Calculations on NaCl-type HgTe (r2SCAN structure) with LAK (remark: without dispersion, so weakly bound layers or chains may lie too far apart; the lattice has imaginary phonons at 295 K in one or more functionals) yield a ballistic-limit conductance per cross-sectional area, current crossing the (001) plane of 0.581 ×10¹⁵ S/m², a ballistic-limit conductance per cross-sectional area, current crossing the (110) plane of 0.647 ×10¹⁵ S/m² and a ballistic-limit conductance per cross-sectional area, current crossing the (111) plane of 0.663 ×10¹⁵ S/m². With DFT (PBEsol), we obtain for the Ni-Al compound NiAl in Pm-3m (under a constant hydrostatic tension of 2 GPa, in tension along [111], other stresses relaxed, stress and strain counted from the hydrostatic state) a true stress at 1% tensile strain of 2.75 GPa, a true stress at 2.5% tensile strain of 6.41 GPa, a true stress at 5% tensile strain of 11.5 GPa, a true stress at 7.5% tensile strain of 15.3 GPa and a true stress at 10% tensile strain of 18.1 GPa. Calculations on multilayer WS2 with 6 layers ordered AbA, BcB, CaC, AbA, BcB, CaC from the bottom up (sites lettered from the bottom, anions in capitals) with DFT-LDA (remark: not checked against measurements) yield an interlayer distance between the facing atomic planes of layers 1 and 2 from the bottom of 2.934 Å, an interlayer distance between the facing atomic planes of layers 2 and 3 from the bottom of 2.940 Å, an interlayer distance between the facing atomic planes of layers 3 and 4 from the bottom of 2.942 Å, an interlayer distance between the facing atomic planes of layers 4 and 5 from the bottom of 2.940 Å and an interlayer distance between the facing atomic planes of layers 5 and 6 from the bottom of 2.934 Å. With DFT-LDA, we obtain for anatase TiO2 co-doped with 1 Al substituting for Ti and 1 interstitial Li per 16 formula units (lowest arrangement found, stress-free, space group C2, the ideal anatase cell's axes a ≤ b, single domain at 0 K and fixed strain) (remark: the same calculation in r2SCAN+rVV10 missed its lab check) an effective dielectric constant along the b axis over a ±1 MV/cm field range of 49.3, a field-induced polarization at 1 MV/cm along the b axis, for the stiffer field polarity of 4.27 μC/cm2, an energy storage density at 1 MV/cm along b, in the stiffer direction of 2.12 J/cm³, a b-axis polarisation at 1 MV/cm relative to zero field (softer sense) of 4.28 μC/cm2 and a stored energy density ∫E dP from 0 to 1 MV/cm along b, on the softer side of the P–E curve of 2.13 J/cm³. With transition-state theory on HSE06-D3(BJ)//r²SCAN+rVV10, we obtain for the reaction O-H* + Ru(tmm)(CO)3 → O-Ru(CO)3(tmm·H)* (Ru(tmm)(CO)3 = tricarbonyl(trimethylenemethane)ruthenium) at a full inhibitor layer of trimethoxy(phenyl)silane (bound by SiPh(OMe)3 + H* → SiC8H11O2* + CH4O; 2.1 per nm²) on a-SiO2 (4.1 OH/nm²) (1.45 nm² cell, gas at 10 Pa) (remark: not checked against measurements; one patch of a glass that a learned potential made; the product can fall back, so it assumes a further step that takes 1 s; the slab has a lower form; with estimated vibrations) a log10 of the site-normalized net reaction rate in s⁻¹ at 150 °C, with competing channels neglected of -18.0, a log10 of the site-normalized net reaction rate in s⁻¹ at 250 °C, with competing channels neglected of -17.3 and a log10 of the site-normalized net reaction rate in s⁻¹ at 350 °C, with competing channels neglected of -16.8. Calculations on a surface Zr atom (bonded to 8 O; 1.9 Å below the adsorbate-free surface's top heavy atom) beside intact adsorbed HCOOH on hydroxylated monoclinic ZrO2(-111) surface (4.5 bridging OH/nm²) (coverage 0.75 per nm²) with PBEsol ΔSCF on r²SCAN+rVV10 geometries (remark: its lab check passed, but had no case like this; its calibration, in a metal, may not carry over; at best metastable, as a reacted form is lower; a bond of the surface opens; less sure for a transition metal in a compound) yield a Zr 3d5/2 binding energy (referenced to the vacuum level of the adsorbate-free surface, calibrated to one measured line) of 185.98 eV. With hybrid DFT (HSE06), we obtain for the V_{Zn}–W_{In} center in InGaZnO4 (indium gallium zinc oxide) in P2/m (Ga and Zn ordered in rows, charge +2, spin 1/2, on the In site with 6 O at a mean 2.19 Å, about C1 symmetry, nucleus: Ga with 4 O at 1.85 to 1.88 Å, 2.54 Å from the atom with the most spin) (remark: not fully relaxed; the isotropic part lacks core polarization) a ⁶⁹Ga principal hyperfine coupling constant (smallest in magnitude) of -47.7 MHz, a ⁶⁹Ga principal hyperfine coupling constant (second largest in magnitude) of -49.2 MHz and a largest-magnitude principal value of the ⁶⁹Ga hyperfine tensor of -50.7 MHz. With HSE06 (partly with r²SCAN force constants) + T-matrix and Boltzmann transport, we obtain for Y_{Si} in diamond cubic Si in Fd-3m (charge +1, Y relaxed off the site, no free-carrier scattering, 1e20 defects/cm³) (remark: the same calculation in r2SCAN missed its lab check on dopants that give free carriers; rough, as its electronic state depends on the k-points) a phonon thermal conductivity at room temperature with mean free paths limited to 20 nm by boundary scattering of 11.4 W/(m·K), a phonon thermal conductivity at room temperature with mean free paths limited to 100 nm by boundary scattering of 18.9 W/(m·K) and a phonon thermal conductivity at room temperature with mean free paths limited to 1000 nm by boundary scattering of 26.3 W/(m·K). With r²SCAN+rVV10//rev-vdW-DF2, we obtain for adsorbed cyclo[C(C(C)(CH3))CCC(CH2)CHCH] on the Ru(0001) surface (remark: the same calculation in rev-vdW-DF2 missed its lab check) a formation energy referenced to gas-phase CH4 and H2 of 10.09 eV. With TASK, we obtain for oxygen vacancy (V_O) in the vicinity of the Si4O5N2/Si(001) interface (2.7 Å into the amorphous Si4O5N2 from interface 2, at a site bonded to 2 Si) (remark: one site in one model; one charge is only metastable; the same calculation in HSE06 missed its lab check) a (+1/0) charge transition level above the Si VBM of -1.05 eV. Calculations on Fe_{i} in 4H-CSi (net spin 0 μB at charge +2 and 1 μB at charge +1, in a metastable form at charge +1) with DD-r²SCAN (remark: a lower electronic state was found; such values missed their lab check) yield an emission FWHM at 0 K for electron capture in charge state +2 of 0.40 eV and a 0 K emission peak width (FWHM) for capture of a VBM hole by the +1 charge state of 0.43 eV. Calculations on the reaction Si-O + H2O → Si-OH + H-O of one molecule with one Si-O bond in organosilicate glass (SiCOH) with one methyl group to each Si (modelled as Si22C22O33H66) (mean over 3 typical bonds) with rev-vdW-DF2 on r²SCAN+rVV10 geometries (remark: barely checked against measurements; the glass is a bond-switching model; probably about 0.2 eV too low, to judge by coupled cluster on molecules) yield a reaction barrier measured from the free molecule and the empty glass of 1.26 eV and an E_a (from the molecule's lowest state next to the bond) of 1.48 eV.